First-principles data

GW (G₀W₀@r2SCAN) run on SbS2 (#12) finished: calculated E_gap = 1.43 eV
DFT-r2SCAN run on CsAlTe2 (I4/mcm) finished: calculated E_gap = 2.38 eV